{"compound": "GaTl2LiF6", "space_group": "P-3m1", "system": "neutral Ga_Tl, 30-atom cell, chemical potentials of the pure elements", "method": "r2SCAN+SOC", "E_form [eV]": 0.84}
{"compound": "MgSrBa2", "space_group": "P4/mmm", "system": "Pb_Mg, site fraction 1/8", "method": "DFT-HSE06", "N(E) within ~0.4 eV of EF [states/eV per atom]": 0.998}
{"compound": "tetragonal VLaO4", "space_group": "I4_1/amd", "system": "Ru_V, site fraction 1/6", "method": "DFT-HSE06", "calculated occupied-unoccupied gap [eV]": 1.913, "net magnetic moment of the simulation cell (spin only) [μB]": 1, "largest on-site spin moment [μB]": 0.661}
{"compound": "θ-CuAl2", "method": "r2SCAN+D3(BJ)", "N(E) within ~0.2 eV of EF [states/eV per atom]": 0.319}
{"compound": "AlGa4As5", "space_group": "I-4", "system": "(100) surface plane, 18.0 Å thick layer", "method": "DFT-HSE06", "E_vac − E_VBM [eV]": 4.74}
{"compound": "TaGdNaKO5", "space_group": "P4/nmm", "system": "Se_O (6-fold site), site fraction 1/20", "method": "vdW-DF2", "net magnetic moment of the simulation cell (spin only) [μB]": 28, "largest on-site spin moment [μB]": 6.747}
{"compound": "Co3RuGe3Si", "space_group": "R3", "system": "neutral Si_Ru, 32-atom cell, chemical potentials of the pure elements", "method": "DFT-r2SCAN", "E_form [eV]": 3.58}
{"compound": "Pd3Co3Fe2", "space_group": "P3m1", "system": "(11-20) surface plane, 4.0 Å thick layer", "method": "HISS", "calculated energy gap [eV]": 0.00}
{"compound": "PdFeNb2", "space_group": "P4/mmm", "system": "(110) surface plane, 6.0 Å thick layer", "method": "DFT-PBEsol", "WF [eV]": 4.31}
{"compound": "ZnHgMg2Se4", "space_group": "I-42m", "method": "PET-OMat-S+D3(BJ) (machine-learned potential)", "bulk modulus B0 [GPa]": 52}
{"compound": "CrAg3S4", "space_group": "I-42m", "system": "Sb substituting for S, 1 in 16", "method": "DFT-PBEsol", "a [Å]": 5.585, "length of lattice vector c [Å]": 10.83, "mean shortest interatomic distance from the doping site [Å]": 2.490, "relative change in volume per atom [%]": 1.524}
{"compound": "P", "system": "Te_P in a sheet, site fraction 1/48", "method": "DFT-r2SCAN", "substitution energy [eV]": 1.47}
{"compound": "PdZn5", "space_group": "Amm2", "system": "(110) surface, 7.0 Å film", "method": "DFT-r2SCAN", "N(E) within ~0.2 eV of EF [states/eV per atom]": 0.337}
{"compound": "La2Fe2SiGe3", "space_group": "Pm", "method": "HISS", "remark": "doubtful: it includes the strain energy of another functional's geometry", "mixing energy relative to LaFeSi2 and LaFeGe2 in the P21/m structure [meV per atom]": -34.55}
{"compound": "W2NbTaC3", "space_group": "R3m", "system": "Si_C (site 3 of 3), site fraction 1/12", "method": "DFT-r2SCAN", "a [Å]": 3.130, "length of lattice vector c [Å]": 30.30, "mean distance between the dopant and its 6 nearest neighbours [Å]": 2.431, "relative change in volume per atom [%]": 3.739}
{"compound": "AuBa2O2I", "space_group": "R-3m", "system": "neutral I_Au, 24-atom supercell", "method": "DFT-r2SCAN", "calculated width of the largest electronic gap close to EF [eV]": 2.509, "calculated occupied-unoccupied gap [eV]": 2.509}
{"compound": "Zn6Ag5La3", "space_group": "C2/m", "system": "neutral Ag_La (17-fold site), 28-atom supercell", "method": "DFT-HSE06", "N(E) within ~0.4 eV of EF [states/eV per atom]": 0.435}
{"compound": "Zn5S3Te2", "space_group": "Cm", "system": "neutral Te_Zn (site 2 of 5), 30-atom supercell", "method": "DFT-HSE06", "average outward relaxation of the first-neighbor shell around the defect [Å]": 0.321, "largest host-atom relaxation distance [Å]": 0.425}
{"compound": "ScAu5", "space_group": "C2/m", "system": "(010) surface, 8.1 Å film", "method": "DFT-r2SCAN", "calculated energy gap [eV]": 0.00}
{"compound": "BaIrGe", "space_group": "P213", "system": "(001) surface, 10.1 Å film", "method": "rev-vdW-DF2", "N(E) within ~0.2 eV of EF [states/eV per atom]": 0.465}
{"compound": "L12 Fe3Ga", "space_group": "Pm-3m", "system": "(311) surface, 6.5 Å film", "method": "DFT-HSE06", "remark": "doubtful: it includes the strain energy of another functional's geometry", "surface formation energy [J/m²]": 1.93}
{"compound": "Ni2CoMo2Si4", "space_group": "P-3m1", "system": "(11-20) surface plane, 5.6 Å thick layer", "method": "DFT-HSE06", "calculated energy gap [eV]": 0.00}
{"compound": "PtAu2Zn", "space_group": "P4mm", "method": "DFT-r2SCAN", "a [Å]": 2.884, "length of lattice vector c [Å]": 7.646}
{"compound": "GaIr3Sc2", "space_group": "P-3m1", "system": "(10-10) surface plane, 3.8 Å thick layer", "method": "DFT-PBEsol", "remark": "doubtful", "N(E) within ~0.2 eV of EF [states/eV per atom]": 0.382}